Simulation summary

MnN (manganese mononitride) [I4̄m2]
functional: GGA-PBE
lattice constant a: 3.034 Å
lattice constant c: 4.322 Å
density: 5.754 g/cm³
mean distance to the nearest neighbour: 1.863 Å
shortest distance from Mn to its first shell of neighbours: 1.863 Å
longest distance from Mn to its first shell of neighbours: 1.863 Å

CdZnO₂ [Pmc2₁]
functional: GGA-PBEsol
lattice constant a: 3.380 Å
lattice constant b: 5.989 Å
lattice constant c: 5.492 Å
density: 6.267 g/cm³
mean distance to the nearest neighbour: 2.025 Å